Computed values

1. ZB ZnO containing lanthanum dopants on 4.17% of cation sites and compensating cation vacancies at a site fraction of 2.08%, no applied stress, one SQS realization with cell contents Zn45La2O48: HSE06 on r2SCAN+rVV10 geometries (remark: not checked against measurements) valence band top measured from that of the wurtzite phase, using anion alignment 0.01 eV, shift of the conduction band minimum from its wurtzite-phase value, referenced to the anions -0.11 eV
2. AlN, layered hexagonal, buckling suppressed by constraint, cation-site dopants In (4.17%) and Lu (4.17%), no applied stress, one SQS realization with cell contents Al44In2Lu2N48: HSE06 on r2SCAN+rVV10 geometries (remark: not checked against measurements) valence band top measured from that of the wurtzite phase, using anion alignment 1.17 eV, shift of the conduction band minimum from its wurtzite-phase value, referenced to the anions 0.27 eV
3. rock-salt AlN co-doped with 6.25 at.% Mg and 2.08 at.% Mo (cation basis), no applied stress, one SQS realization with cell contents Al44Mg3MoN48: HSE06 on r2SCAN+rVV10 geometries (remark: not checked against measurements) valence band top measured from that of the wurtzite phase, using anion alignment 0.61 eV, shift of the conduction band minimum from its wurtzite-phase value, referenced to the anions -0.03 eV
4. rock salt GaN with Be on 4.17% of the cation sites and Ge on 4.17% of the cation sites, stress-free, one quasi-random Ga44Be2Ge2N48 cell: HSE06 on r2SCAN+rVV10 geometries (remark: not checked against measurements) valence band top measured from that of the wurtzite phase, using anion alignment 0.07 eV, shift of the conduction band minimum from its wurtzite-phase value, referenced to the anions -1.26 eV